Calculated properties

[r2SCAN+rVV10] Co1 I2 Lu1 Sb1 Sc1 (R3m, no. 160): energy of formation = -1.03 eV/atom
[r2SCANh] O48 Pd1 Ti15 Zn16 (R3, no. 146): energy of formation = -2.58 eV/atom